When the recoil ejection of HfBr2 from the surface of m-HfO₂(1̄11) surface, modified from bare by replacing O with 2 Br (3.1 nm⁻²) (kick along the outward normal to the entire HfBr₂ group with the ligands it shares with neighbours, 4 Hf–O and 3 Br–Hf surface bonds, Hf 2.50 Å beneath the top atom, cell area 1.31 nm², 0 K) is calculated with r2SCAN meta-GGA, the mean length of its Hf-O bonds to the surface before the kick is 2.02 Å, the mean length of its Br-Hf bonds to the surface before the kick is 2.82 Å, the mean hafnium-bromine bond length within the group before the kick is 2.79 Å, the net Bader charge on the group before the kick is 1.25 e, the Bader charge on the kicked Hf atom before the kick is 2.50 e and the average QTAIM charge of the Hf atoms directly bonded to it before the impulse is 2.55 e.